Calculated properties

Calculations on the (111) surface of L12 CrPt3 in Pm-3m (8.9 Å film) with HSE yield a magnetic moment of 0.85 Bohr magnetons per atom.

Calculations on a (110) surface slab of HgTl (approximately 11 Å thick, with Zn on the outermost Hg sites) with HSE03 yield a density of states within about 0.2 eV of the Fermi energy of 0.415 states/eV per atom.

With PET-OMat-S (machine-learned potential), we obtain for CdIn2SnP4 in I-42m an isotropic shear modulus μ (Hill approximation) of 31.19 GPa, an E_VRH of 79.19 GPa, an elastic constant C11 of 84.58 GPa, an elastic constant C12 of 43.04 GPa, an elastic constant C13 of 44.09 GPa and an elastic constant C33 of 83.53 GPa.

Calculations on Sb(Pb) in Cl6CrCs2Pb in I4/m, no. 87 (1 in every 4 substituted) with AM05 yield a density of states within about 0.4 eV of the Fermi energy of 0.166 states/eV per atom, a spin polarization near E_F of 99.09 %, a total spin moment m_s of the cell of 17 μ_B and a largest single-site spin moment (m_max) of 3.664 μ_B.

With HSE, we obtain for an Ag4Au(10-11) slab in R-3m, no. 166 (film 4.9 angstroms in thickness) a calculated E_g of 0.00 eV.

Calculations on a neutral Pd vacancy in FePd2Cu in P4/mmm (32-atom cell) with GGA-PBEsol yield an average outward displacement of the defect's nearest neighbors of -0.047 Å and a largest host-atom relaxation distance of 0.063 Å.

Calculations on La substituting for Ba in BaV3O8 in P21/m (1 in 4) with GGA-PBEsol yield an energy of substitution of -0.02 eV.

With r²SCAN, we obtain for Mg(Al) in AlCTi3 in Pm-3m, no. 221 (1 in every 8 substituted) a density of states within about 0.4 eV of the Fermi energy of 0.616 states/eV per atom.

With SevenNet-l3i5+D3(BJ) (machine-learned potential), we obtain for LuScO3 in P63/mmc an elastic constant C44 of 80.06 GPa, a polycrystalline Poisson's ratio ν (Hill average) of 0.313, a longitudinal sound speed in the polycrystalline material of 6.139 km/s, a transverse wave speed c_T in a polycrystalline solid of 3.204 km/s and an elastic-constant Debye temperature T_D of 453.5 K.

Calculations on a neutral Ga-on-Zn antisite (next to 2 Ga and 1 Zn) in Ba3Zn4Ga2 in C2/m (27-atom cell, from the pure elements) with GGA-PBEsol yield a ΔE_f of -0.55 eV.

Calculations on an Al3Co(0001) slab in P6_3/mmc, no. 194 (film 3.7 angstroms in thickness) with r2SCAN+rVV10 yield a magnetic moment of 0.16 Bohr magnetons per atom.

With HSE, we obtain for Ge(Sb) in La3O3Sb in C2/m, no. 12 (25% Ge substitution) (remark: doubtful: a missing or small moment may come from starting with too little spin, or none) a calculated largest gap near E_F of 0.686 eV, a total spin moment m_s of the cell of 0.000 μ_B and a largest single-site spin moment (m_max) of 0.000 μ_B.

With EV93, we obtain for AsErPPd in P4/nmm, no. 129 a magnetic moment of 0.60 Bohr magnetons per atom.

Calculations on Zn(Fe) in AlFe2Ge in P4/mmm, no. 123 (1 in every 16 substituted) with GGA-PBEsol yield a density of states within about 0.4 eV of the Fermi energy of 0.783 states/eV per atom and a largest single-site spin moment (m_max) of 0.000 μ_B.

With HSE12s, we obtain for an O5Sr2Zn3(010) slab in Immm, no. 71 (film 4.2 angstroms in thickness) a calculated E_g of 3.41 eV.

Calculations on Cl2K in C2/m, no. 12 with PET-OMat-S (machine-learned potential) yield a formation energy per atom of -1.52 eV/atom.

Calculations on neutral Vac(Rh) in IrRh in Pmmn, no. 59 (32-atom simulation cell) with HSE12s yield a density of states within about 0.4 eV of the Fermi energy of 0.792 states/eV per atom.

With HSE, we obtain for Ag4Al3 in Immm, no. 71 (remark: doubtful: it includes the strain energy of another functional's geometry) a formation energy per atom of -0.06 eV/atom.

With r²SCAN, we obtain for InSn3 in P-6m2, no. 187 (remark: doubtful: it includes the strain energy of another functional's geometry) a formation energy per atom of 0.18 eV/atom.

With r²SCAN, we obtain for Cd(Al) in Al2C in P-3m1, no. 164 (1 in every 18 substituted) a density of states within about 0.4 eV of the Fermi energy of 0.170 states/eV per atom.

Calculations on a (110) film of WIr3Co2 (about 8 Å thick (on the ordered crystal's own axes), with Ru for the outermost Co) with r²SCAN yield a magnetic moment of 0.54 Bohr magnetons per atom.

With GGA-PBEsol, we obtain for a CdInPS(11-20) slab in R3m, no. 160 (film 8.3 angstroms in thickness) a calculated direct band gap of 1.506 eV.

With GGA-PBEsol, we obtain for a Hf2ScZn9(100) slab in C2/m, no. 12 (film 8.4 angstroms in thickness) a vacuum work function of 4.15 eV.

With MS2, we obtain for FeMn3Mo2 in R-3m, no. 166 a spin polarization near E_F of -4.30 % and a largest single-site spin moment (m_max) of 2.169 μ_B.